DFT results

Calculations on an O atom (bonded to 1 In and 2 Ga at 1.80 to 2.25 Å) in amorphous InGaZnO4 generated with a cooling rate of 3 K/ps (defect-free, melt-quenched sample 2) with LAK on r2SCAN geometries (remark: such values missed their lab check; a learned potential made the glass; the sign means little, as η is near 1) yield a quadrupole coupling C_Q of ¹⁷O of 5.03 MHz.